Computed values

Crystal; Symmetry; experimental value; Functional; Remark; Result
CaBiO2Cl; P2_1/m; -; HSE06 hybrid DFT; -; computed E_g (direct) 4.74 eV
BiSiAsO5; P-1; -; HSE06 hybrid DFT; -; "computed E_g (direct) 4.86 eV; computed fundamental gap including spin–orbit effects 4.50 eV"
PtGe2Te2I2Br2; P-3m1; -; rev-vdW-DF2; -; computed E_g (direct) 0.78 eV
LaInTeO6; P-31c; -; HSE06 hybrid DFT; -; "computed E_g (direct) 4.82 eV; computed fundamental gap including spin–orbit effects 4.77 eV"
Cs4Ge9; I4mm; -; HSE06 hybrid DFT; -; "computed E_g (direct) 2.38 eV; computed fundamental gap including spin–orbit effects 2.01 eV; density 4.03 g/cm³; E_compound − E_competing phases -25 meV per atom"
Mg2ZnAs2; P4_2mc; -; r2SCANh; -; "computed E_g (direct) 1.49 eV; density 3.88 g/cm³; E_compound − E_competing phases 42 meV per atom"
Zn2GaSbN4; Pmn2_1; -; HSE06 hybrid DFT; -; computed E_g (direct) 1.76 eV
AgHgVO4; C2/c; -; HSE06 hybrid DFT; -; computed E_g (direct) 2.90 eV
TiMo6S14Cl12; R-3m; -; HSE06 hybrid DFT; -; computed E_g (direct) 2.76 eV
Hg2CdZnS4; I-42m; -; HSE06 hybrid DFT; -; computed E_g (direct) 1.40 eV
NiAl2SiO6; R3; -; r2SCAN+U; -; computed E_g (direct) 4.60 eV
Mg4As2Te; Fd-3m; -; HSE06 hybrid DFT; -; computed E_g (direct) 1.87 eV
InI; Fm-3m; InI (Cmcm): density 5310 kg/m³; HSE06 hybrid DFT; -; "computed E_g (direct) 1.86 eV; computed fundamental gap including spin–orbit effects 1.78 eV; density 4.60 g/cm³; E_compound − E_competing phases 15 meV per atom"
In32Sn8GeS31; R3; -; HSEsol; -; "computed E_g (direct) 1.84 eV; computed fundamental gap including spin–orbit effects 1.80 eV; density 5.03 g/cm³; E_compound − E_competing phases 11 meV per atom"
La2TeS2; Pnma; -; HSE06+D3; -; "computed E_g (direct) 0.63 eV; computed fundamental gap including spin–orbit effects 0.44 eV; density 5.93 g/cm³; E_compound − E_competing phases 10 meV per atom"
Ga8Sn3O16; P-3m1; -; HSE06 hybrid DFT; -; computed E_g (direct) 2.93 eV
NaIn3Se3; Pnnm; -; HSE06 hybrid DFT; -; "computed E_g (direct) 1.35 eV; computed fundamental gap including spin–orbit effects 1.31 eV"
KNaAl2Te2S2; C2/c; -; HSE06 hybrid DFT; -; "computed E_g (direct) 3.45 eV; computed fundamental gap including spin–orbit effects 3.23 eV"
Ga8P8H3Cl3; C2/m; -; HSE06 hybrid DFT; -; "computed E_g (direct) 2.50 eV; computed fundamental gap including spin–orbit effects 2.34 eV"
Sn4NbO6; P2_12_12; -; HSE06 hybrid DFT; -; computed E_g (direct) 1.90 eV
K4V2O7 (potassium pyrovanadate); P2_12_12_1; -; HSE06 hybrid DFT; -; computed E_g (direct) 5.42 eV
Li8NbO6; P-1; -; HSE06 hybrid DFT; -; computed E_g (direct) 2.03 eV
NaLi3GeO4; I4_1/a; -; HSE06 hybrid DFT; -; computed E_g (direct) 5.66 eV
Cs2K3Li3BaMgNi2As4S4; P-1; -; HSE06 hybrid DFT; -; "computed E_g (direct) 1.76 eV; computed fundamental gap including spin–orbit effects 1.71 eV"
W3Sb2O12; P-3m1; -; r2SCAN meta-GGA; -; computed E_g (direct) 2.69 eV
BeZnSn2As4; I-4; -; HSE06 hybrid DFT; -; "computed E_g (direct) 1.15 eV; computed fundamental gap including spin–orbit effects 1.03 eV"
R-Nb2O5; C2/m; Nb2O5 (orthorhombic, Pbam): band gap 3.5 eV; HSE06 hybrid DFT; -; computed E_g (direct) 4.43 eV
Tb2Ge2O7; Fd-3m; -; HSE06 hybrid DFT; 4f levels left out; "computed E_g (direct) 5.29 eV; computed fundamental gap including spin–orbit effects 5.15 eV"
thorium brannerite (ThTi2O6); -; -; HSE06 hybrid DFT; -; computed E_g (direct) 4.95 eV
TiAs2O7 (titanium pyroarsenate); P2_1/c; -; HSE06 hybrid DFT; -; computed E_g (direct) 4.84 eV
Ba3Te2O9; P6_3/mmc; -; HSE06 hybrid DFT; -; computed E_g (direct) 4.70 eV
Lu3GeV7WO24; P1; -; HSE06 hybrid DFT; -; "computed E_g (direct) 2.19 eV; density 6.03 g/cm³; E_compound − E_competing phases 68 meV per atom"